Fe3GaSi2 (P-3m1) by r²SCAN → crystallographic density Dx 7.68 g cm⁻³, formation energy ΔEcp relative to the most competing phases 111 meV atom⁻¹, cohesive energy 4.47 eV atom⁻¹, Fermi-level density of states 0.38 per eV per atom
Nb2O2F3 (C2/c) by r²SCAN → crystallographic density Dx 5.05 g cm⁻³, formation energy ΔEcp relative to the most competing phases -15 meV atom⁻¹, cohesive energy 6.06 eV atom⁻¹
tetragonal HfSiO4 (I41/amd) by r²SCAN → crystallographic density Dx 6.95 g cm⁻³, cohesive energy 7.18 eV atom⁻¹; vs measured: density 6.97 g/cm³ (hafnon, calculated from X-ray cell, synthetic)
orthorhombic intermetallic Ni5Pd2 (Ibam) by r²SCAN → crystallographic density Dx 9.87 g cm⁻³, formation energy ΔEcp relative to the most competing phases 113 meV atom⁻¹, cohesive energy 4.39 eV atom⁻¹, Fermi-level density of states 1.08 per eV per atom
orthorhombic BaCu2Te2 (barium copper telluride) (Pnma) by r²SCAN → crystallographic density Dx 6.67 g cm⁻³, formation energy ΔEcp relative to the most competing phases 27 meV atom⁻¹, cohesive energy 3.74 eV atom⁻¹
cubic Pb16HfTi15O48 (lead hafnium titanium oxide) (Fm-3m) by r2SCANh → crystallographic density Dx 8.47 g cm⁻³, formation energy ΔEcp relative to the most competing phases 35 meV atom⁻¹
hexagonal intermetallic YPdZn (P-62m) by r²SCAN → crystallographic density Dx 7.40 g cm⁻³, formation energy ΔEcp relative to the most competing phases 13 meV atom⁻¹, cohesive energy 3.99 eV atom⁻¹, Fermi-level density of states 0.72 per eV per atom
tetragonal ordered In0.75Al0.25P (I-42m) by r²SCAN → crystallographic density Dx 4.23 g cm⁻³, formation energy ΔEcp relative to the most competing phases 3 meV atom⁻¹, cohesive energy 3.51 eV atom⁻¹
orthorhombic K2NaGaAs2 (potassium sodium gallium arsenide) (Ibam) by r2SCAN+rVV10 → crystallographic density Dx 3.32 g cm⁻³, formation energy ΔEcp relative to the most competing phases -49 meV atom⁻¹, cohesive energy 2.67 eV atom⁻¹; vs measured: density 3.25 g/cm³ (X-ray density)
orthorhombic ordered Hf0.125Zr0.875 (Immm) by r²SCAN → crystallographic density Dx 7.34 g cm⁻³, formation energy ΔEcp relative to the most competing phases 37 meV atom⁻¹, cohesive energy 5.75 eV atom⁻¹, Fermi-level density of states 1.01 per eV per atom
Rb2Na16Ba (R3m) by r2SCAN+rVV10 → crystallographic density Dx 1.32 g cm⁻³, formation energy ΔEcp relative to the most competing phases 24 meV atom⁻¹, cohesive energy 1.14 eV atom⁻¹, Fermi-level density of states 0.53 per eV per atom
Ta2V2C3 (C2/m) by revTPSS → crystallographic density Dx 10.63 g cm⁻³, Fermi-level density of states 0.56 per eV per atom
trigonal intermetallic Sc2Rh3Sn (P-3m1) by r2SCAN+rVV10 → crystallographic density Dx 8.80 g cm⁻³, formation energy ΔEcp relative to the most competing phases 15 meV atom⁻¹, cohesive energy 5.87 eV atom⁻¹, Fermi-level density of states 0.70 per eV per atom
Zr4Al3Ge (Pmm2) by r²SCAN → crystallographic density Dx 5.47 g cm⁻³, formation energy ΔEcp relative to the most competing phases 47 meV atom⁻¹, cohesive energy 5.30 eV atom⁻¹, Fermi-level density of states 0.58 per eV per atom
orthorhombic ordered TaTe0.5S1.5 (Imm2) by r²SCAN → crystallographic density Dx 7.04 g cm⁻³, formation energy ΔEcp relative to the most competing phases 46 meV atom⁻¹, cohesive energy 5.50 eV atom⁻¹, Fermi-level density of states 0.40 per eV per atom
hexagonal HgTi3N2 (mercury titanium nitride) (P63/mmc) by r²SCAN → crystallographic density Dx 8.17 g cm⁻³, formation energy ΔEcp relative to the most competing phases 17 meV atom⁻¹, cohesive energy 5.42 eV atom⁻¹, Fermi-level density of states 0.26 per eV per atom
monoclinic CaGe3S4 (Pm) by r2SCAN+rVV10 → crystallographic density Dx 3.88 g cm⁻³, formation energy ΔEcp relative to the most competing phases 72 meV atom⁻¹, cohesive energy 4.12 eV atom⁻¹
KGdSe4 (P4/nbm) by r²SCAN → crystallographic density Dx 5.17 g cm⁻³, formation energy ΔEcp relative to the most competing phases 4 meV atom⁻¹, cohesive energy 3.84 eV atom⁻¹
CdSc2S4 (Fd-3m) by r2SCAN+rVV10 → crystallographic density Dx 3.55 g cm⁻³, formation energy ΔEcp relative to the most competing phases -22 meV atom⁻¹, cohesive energy 4.98 eV atom⁻¹
Sc2Ge3 (Immm) by r²SCAN → crystallographic density Dx 5.41 g cm⁻³, formation energy ΔEcp relative to the most competing phases 52 meV atom⁻¹, cohesive energy 4.59 eV atom⁻¹, Fermi-level density of states 0.45 per eV per atom
monoclinic CuSi2P3 (Cc) by r²SCAN → crystallographic density Dx 3.30 g cm⁻³, formation energy ΔEcp relative to the most competing phases -100 meV atom⁻¹, cohesive energy 4.17 eV atom⁻¹
orthorhombic CuAsSe (Pbcn) by r²SCAN → crystallographic density Dx 5.62 g cm⁻³, formation energy ΔEcp relative to the most competing phases -30 meV atom⁻¹, cohesive energy 3.27 eV atom⁻¹; vs measured: density 5.5 g/cm³ (single crystal, measured density)
HfO2 (P42/nmc) by r²SCAN → crystallographic density Dx 10.50 g cm⁻³, formation energy ΔEcp relative to the most competing phases 48 meV atom⁻¹, cohesive energy 7.77 eV atom⁻¹; vs measured: HfO2 (monoclinic, P21/c): cohesive energy 7.6959 eV per atom (0 K); HfO2 (phase not stated): density 10.2 g/cm³
monoclinic KNa3Ga4Te6 (potassium sodium gallium telluride) (C2/m) by r2SCAN+rVV10 → crystallographic density Dx 4.47 g cm⁻³, formation energy ΔEcp relative to the most competing phases -2 meV atom⁻¹, cohesive energy 3.02 eV atom⁻¹
monoclinic Hf5Nb5C9 (hafnium niobium carbide) (Cm), no spin by r²SCAN → crystallographic density Dx 10.29 g cm⁻³, cohesive energy 7.85 eV atom⁻¹, Fermi-level density of states 0.302 per eV per atom
rhombohedral ZnSiF6 (R-3) by r2SCAN+rVV10 → crystallographic density Dx 4.05 g cm⁻³, formation energy ΔEcp relative to the most competing phases -45 meV atom⁻¹, cohesive energy 4.60 eV atom⁻¹
orthorhombic intermetallic SrMg5Au2 (Immm) by r²SCAN → crystallographic density Dx 5.29 g cm⁻³, formation energy ΔEcp relative to the most competing phases 13 meV atom⁻¹, Fermi-level density of states 0.48 per eV per atom
tetragonal Hf3S2 (hafnium sulfide) (I4/mmm) by r2SCAN+D4 → crystallographic density Dx 10.68 g cm⁻³, formation energy ΔEcp relative to the most competing phases 111 meV atom⁻¹, Fermi-level density of states 0.29 per eV per atom
hexagonal LiNi5Si3 (lithium nickel silicide) (P63/mcm) by r²SCAN → crystallographic density Dx 6.56 g cm⁻³, formation energy ΔEcp relative to the most competing phases 60 meV atom⁻¹, cohesive energy 4.76 eV atom⁻¹, Fermi-level density of states 0.43 per eV per atom
As5Se8 (F-43m) by r²SCAN → crystallographic density Dx 4.87 g cm⁻³, formation energy ΔEcp relative to the most competing phases 101 meV atom⁻¹, cohesive energy 2.69 eV atom⁻¹, Fermi-level density of states 0.28 per eV per atom
Pb3(SeO3)2I2 (C2/c) by r²SCAN → crystallographic density Dx 6.56 g cm⁻³, formation energy ΔEcp relative to the most competing phases -8 meV atom⁻¹, cohesive energy 3.59 eV atom⁻¹; vs measured: Pb3(SeO3)2I2 (monoclinic): density 6.84 g/cm³ (calculated from X-ray cell)
trigonal Bi8CdSnGe6Se20 (P3m1), no spin by r2SCAN+rVV10 → crystallographic density Dx 6.89 g cm⁻³, cohesive energy 3.23 eV atom⁻¹